- arsenic interstitial at site 1 (4 Ti, 2 Ge and 1 Si neighbours) in an amorphous Ti0.62(Si,Ge)0.38 contact layer on Si0.5Ge0.5 (sample 4): DFT-r2SCAN volume change on adding the dopant 9.74 Å^3, post-dopant-removal residual energy 0.00026 eV, magnitude of the volume change remaining once the dopant is removed 0.023 Å^3
- P-doped a-Ni0.50Ge0.50/Ge contact (sample 3, dopant on Ge site 1 in plane 2, with 4 Ge neighbors): DFT-r2SCAN volume change on adding the dopant -1.66 Å^3, post-dopant-removal residual energy 0.00013 eV, magnitude of the volume change remaining once the dopant is removed 0.25 Å^3
- substitutional Al on Si site 5 (6 Ti and 3 Si neighbors) in the film of the amorphous Ti0.50Si0.50/Si contact (sample 2): DFT-r2SCAN volume change on adding the dopant 0.932 Å^3, post-dopant-removal residual energy 0.00018 eV, magnitude of the volume change remaining once the dopant is removed 0.18 Å^3
- B-doped a-Ni0.50Si0.50/Si contact (sample 4, dopant on Si site 1 in plane 4, with 4 Si neighbors): DFT-r2SCAN volume change on adding the dopant -12.4 Å^3, post-dopant-removal residual energy 0.00082 eV, magnitude of the volume change remaining once the dopant is removed 0.28 Å^3
- Sn-doped a-Ni0.50Si0.50/Si contact (sample 4, dopant on Si site 1 in plane 2, with 4 Si neighbors): DFT-r2SCAN volume change on adding the dopant 6.25 Å^3, post-dopant-removal residual energy 0.00073 eV, magnitude of the volume change remaining once the dopant is removed 0.17 Å^3
- Se for Si in plane 1 (site 1, with 2 Ge and 2 Si as neighbours) at a contact of amorphous Ti0.50(Si,Ge)0.50 on Si0.5Ge0.5, wide sample 1: DFT-r2SCAN volume change on adding the dopant 3.74 Å^3, post-dopant-removal residual energy 0.00095 eV, magnitude of the volume change remaining once the dopant is removed 0.16 Å^3
- interstitial C in an amorphous Ti0.50(Si,Ge)0.50 contact film on Si0.5Ge0.5 (site 3, 1 Ti and 2 Ge neighbors, sample 4): DFT-r2SCAN volume change on adding the dopant 0.934 Å^3, post-dopant-removal residual energy 0.0016 eV, magnitude of the volume change remaining once the dopant is removed 0.087 Å^3
- P replacing Si in atomic layer 4 of the interface between amorphous Ti0.50(Si,Ge)0.50 and Si0.5Ge0.5 (site 1, coordinated to 2 Ge and 2 Si, wide sample 4): DFT-r2SCAN volume change on adding the dopant 0.544 Å^3, post-dopant-removal residual energy -6e-05 eV, magnitude of the volume change remaining once the dopant is removed 0.32 Å^3
- B for Si in plane 4 (site 2, with 4 Si as neighbours) at a contact of amorphous Ti0.50Si0.50 on Si, sample 10: DFT-r2SCAN volume change on adding the dopant -11.4 Å^3, post-dopant-removal residual energy 0.0015 eV, magnitude of the volume change remaining once the dopant is removed 0.23 Å^3
- Sb for Ge in plane 5 (site 3, with 2 Ge and 2 Si as neighbours) at a contact of amorphous Ti0.50(Si,Ge)0.50 on Si0.5Ge0.5, sample 22: DFT-r2SCAN volume change on adding the dopant 7.23 Å^3, post-dopant-removal residual energy 0.00029 eV, magnitude of the volume change remaining once the dopant is removed 0.14 Å^3
- Si/amorphous Ti0.50Si0.50 interface (sample 7) with Sn in place of Si at site 1 of layer 1 (neighboring atoms: 3 Ti and 3 Si): DFT-r2SCAN volume change on adding the dopant 8.13 Å^3, post-dopant-removal residual energy 0.025 eV, magnitude of the volume change remaining once the dopant is removed 3.1 Å^3
- As for Si in plane 1 (site 4, with 4 Ti and 3 Si as neighbours) at a contact of amorphous Ti0.50Si0.50 on Si, sample 1: DFT-r2SCAN volume change on adding the dopant 3.94 Å^3, post-dopant-removal residual energy 0.00020 eV, magnitude of the volume change remaining once the dopant is removed 0.17 Å^3
- B_Si at the a-Ti0.50(Si,Ge)0.50/Si0.5Ge0.5 contact (sample 18, plane 1, site 1, neighbors: 1 Ti, 1 Ge, 3 Si): DFT-r2SCAN volume change on adding the dopant -8.22 Å^3, post-dopant-removal residual energy 0.0011 eV, magnitude of the volume change remaining once the dopant is removed 0.28 Å^3
- C for Si in plane 3 (site 2, with 4 Si as neighbours) at a contact of amorphous Ti0.50Si0.50 on Si, sample 26: DFT-r2SCAN volume change on adding the dopant -14.5 Å^3, post-dopant-removal residual energy 0.00084 eV, magnitude of the volume change remaining once the dopant is removed 0.21 Å^3
- B-doped a-Pt0.50Si0.50/Si contact (sample 2, dopant on Si site 4 in plane 3, with 4 Si neighbors): DFT-r2SCAN volume change on adding the dopant -10.5 Å^3, post-dopant-removal residual energy 0.00041 eV, magnitude of the volume change remaining once the dopant is removed 0.30 Å^3
- B in a void of the film (site 2, with 3 Hf and 5 Si as neighbours) at a contact of amorphous Hf0.50Si0.50 on Si, sample 3: DFT-r2SCAN volume change on adding the dopant 2.13 Å^3, post-dopant-removal residual energy 0.00058 eV, magnitude of the volume change remaining once the dopant is removed 0.18 Å^3